Bi2 Cl8 Mg3 S2 in C2/m; r2SCAN+D3(BJ); calculated minimum direct band gap: 2.371 eV